We ran PBEsol on a Cs₂GeF₂Cl₄(100) slab (space group #139) (thickness t = 3.5 Å) and found that its surface energy is 0.14 J/m2.
When the (010) surface of LaCrOSe2 (space group C2/m) (5.8 Å film) is calculated with MACE-MPA-0 (machine-learned potential), the surface energy is 0.79 J/m2.